DFT results

Q: What does PET-OMat-S (machine-learned potential) give for PbSn3Cu2 [#224]?
A: The incompressibility is 59 GPa.

Task: estimate the r2SCAN result for MoFe4 [P-1] (remark: doubtful).
Answer: incompressibility 197 GPa

Q: What does PET-OMat-S (machine-learned potential) give for Cu2Pt3Fe4 [#12]?
A: The incompressibility is 154 GPa.

Task: estimate the PBEsol result for BaSrPt2Sn6 [Amm2].
Answer: incompressibility 71 GPa

Task: estimate the PET-OMAD-S (machine-learned potential) result for Pt2HfMgSbAs [#43].
Answer: incompressibility 117 GPa

Task: estimate the PBEsol result for Mn5ZnGa2 [I4/mmm] (remark: doubtful).
Answer: incompressibility 150 GPa

Task: estimate the PET-OMat-S (machine-learned potential) result for NiCo2Mo3Si3 [#156].
Answer: incompressibility 179 GPa

Task: estimate the PBEsol result for Fe3Mn5Nb8 [#221].
Answer: incompressibility 230 GPa